With r2SCAN+rVV10, we obtain for rhombohedral Al3GaBP5 [R3m, rhombohedral] (under biaxial strain of -1% in the (0001) plane) a calculated band gap of 1.26 eV.
Calculations on SrIr2Zn [R-3m] with HSE03+SOC yield a calculated band gap of 0.00 eV.
With GGA-PBEsol, we obtain for rhombohedral Ge4C [R3m, rhombohedral] a density of states within about 0.2 eV of the Fermi level of 0.145 states/eV per atom.
With r²SCAN, we obtain for tetragonal BiCa2NaO [P4/mmm, tetragonal] a hole mass (harmonic mean over directions) of 0.158 m_e.
Calculations on Sr2LaFeO6 [Fm-3m] with GGA-PBEsol (remark: not the ground state; doubtful: two programs disagree under PBEsol) yield a lowest optical phonon at the zone centre (negative if imaginary) of -162.8 cm⁻¹.
With HISS+SOC, we obtain for Ca4BiSeSI [I-4m2] a hole mass (harmonic mean over directions) of 0.377 m_e, a shear modulus (Hill average) of 26.23 GPa, a Young's modulus (Hill average) of 64.52 GPa, a highest zone-centre vibration of the computed cell of 220.1 cm⁻¹, a Poisson's ratio (Hill average) of 0.230 and a longitudinal speed of sound in a polycrystal of 4.196 km/s.
With r²SCAN, we obtain for tetragonal ordered Mg0.75Zn0.25O [I-42m, tetragonal] a formation energy of -2.59 eV per atom.
With PET-OMAD-S (machine-learned potential), we obtain for monoclinic Nb3TaHf2C4 [C2, monoclinic] a volume of 13.5 Å³ per atom.
With PBEsol+DMFT, we obtain for SrCo3Al2 [P6/mmm] a largest lasting moment of a d shell in the paramagnet of 0.622 μB, a largest instantaneous moment of a d shell of 1.450 μB and a mass enhancement of the quasiparticles of 2.373.
Calculations on orthorhombic Al2Se3 [Imm2, orthorhombic] with r²SCAN yield a density of 3.810 g/cm³, a mean distance to the nearest neighbour of 2.363 Å, a lattice constant a of 3.853 Å, a lattice constant b of 11.66 Å, a lattice constant c of 5.645 Å and a mean distance from the Se site to its first shell of neighbours of 2.407 Å. When Al2Se3 (α) is measured, the density is 3.9 g/cm³ (300 K).
With HSE06+D3(BJ), we obtain for triclinic Mo2O2BrCl7 [P1, triclinic] (remark: doubtful) a hole mass (harmonic mean over directions) of 6.387 m_e.
With BEEF-vdW, we obtain for cubic SnCdCs2I6 [Fm-3m, cubic] (remark: without LO-TO splitting) a highest zone-center phonon of 112 cm⁻¹.